DFT results

Compound & Symmetry & System & Theory & Remark & Result \\
\hline
In4PdY5 & P4/mmm & (110) slab, thickness t = 7.4 Å & r2SCAN meta-GGA & - & electronic DOS in a window of about ±0.2 eV centered on the Fermi energy 0.796 states/eV per atom \\
CrW8 & I4/mmm & (110) slab, thickness t = 13.2 Å & DFT (PBEsol) & - & electronic DOS in a window of about ±0.2 eV centered on the Fermi energy 0.682 states/eV per atom \\
NiBi2 & Pa-3 & (110) surface, 9.2 Å film & r2SCAN+rVV10 & - & electronic DOS in a window of about ±0.2 eV centered on the Fermi energy 0.518 states/eV per atom \\
ZrTiSi4 & Pmma & (100) surface, 3.6 Å film & HSE06 hybrid DFT & doubtful & electronic DOS in a window of about ±0.2 eV centered on the Fermi energy 0.423 states/eV per atom \\
AlPt2Y & R-3m & - & DFT (PBEsol) & - & electronic DOS in a window of about ±0.2 eV centered on the Fermi energy 0.472 states/eV per atom; average band velocity magnitude at E_F 6.339 10⁵ m/s; arithmetic mean of the Voigt and Reuss shear moduli 43.65 GPa; Young's modulus (Voigt–Reuss–Hill average) 116.5 GPa; second-order elastic constant C11 216.9 GPa; second-order elastic constant C12 111.9 GPa \\
RuCrNb2N2 & P4mm & (110) slab, thickness t = 8.5 Å & HSE06 hybrid DFT & - & electronic DOS in a window of about ±0.2 eV centered on the Fermi energy 0.464 states/eV per atom \\
Ni2PdCo & I-4m2 & (100) slab, thickness t = 3.6 Å & HISS & doubtful: the cells may be in different spin or electronic states, so their differences needn't come from the stated change & electronic DOS in a window of about ±0.2 eV centered on the Fermi energy 0.284 states/eV per atom; spin polarization near the Fermi level -14.73 %; maximum spin magnetic moment on a single atom 2.022 μB \\
NbZr3N4 & R-3m & - & optB88-vdW & - & electronic DOS in a window of about ±0.2 eV centered on the Fermi energy 0.375 states/eV per atom \\